DFT-r2SCAN run on silica (P21, no. 4) finished: electron effective mass m* = 0.55 mₑ; vs observed: SiO2 (amorphous): electron mass 0.5 m_e (film, tunnelling effective mass, thermally grown thin oxide, Fowler-Nordheim tunnelling)